Calculated properties

In5GaP2Bi4 (C2) (on the lattice of In5GaAs2Bi4) was studied in DFT-PBEsol, where its electronic density of states near the Fermi level (within about 0.4 eV) equals 0.130 states/eV per atom.

Within DFT (r2SCAN), CdGa2Te2Se2 (C2, no. 5) is found to have a heat of formation of -0.60 eV atom⁻¹.

Within PET-OMAD-S (machine-learned potential), CsCdP (P-6m2, no. 187) (remark: without LO-TO splitting) is found to have a maximum zone-center phonon frequency (no LO-TO splitting) of 267 cm-1.

Within DFT-PBEsol, Sr2LaAl9 (R-3m, no. 166) is found to have an incompressibility of 63 GPa.